Calculated properties

With r2SCAN+rVV10, we obtain for antipolar orthorhombic (Pbca) HfO2 with Gd on 6.25% of the cation sites and compensating vacancies on 1.56% of the O sites (clamped to the polar phase's (001) plane at -2% biaxial strain, in its own lowest orientation, one quasi-random Hf30Gd2O63 cell) a Bader charge of Gd (average) of 2.21 e, a Bader charge of Hf (average) of 2.72 e and a Bader charge of O (average) of -1.37 e.